beta-Si₃N₄ by r2SCAN -> calculated density 3.20 g cm⁻³, ΔE vs. competing phases -500 meV atom⁻¹, cohesive energy 6.02 eV/atom [expt.: density = 3.2 g/cm³ (β, whisker); Si3N4 (hexagonal): cohesive energy = 5.93 eV per atom (atomization energy from thermochemical data at 298 K)]
Sr₂RuTaO₆(0 1 0) (P2₁/c) by r2SCAN -> surface energy σ 1.36 J/m2